Simulation summary

Calculations on a neutral B interstitial in Mg2ScZn9 (C2/m) (36-atom cell, from the pure elements) with PET-OMat-S (machine-learned potential) yield a defect formation enthalpy ΔH_f of 2.12 eV.
Calculations on a neutral K self-interstitial in KFrCl2 (R-3m, #166) (28-site supercell, all Δμ = 0 relative to the elemental phases) with GGA-PBEsol (remark: doubtful) yield a defect formation enthalpy ΔH_f of 1.80 eV.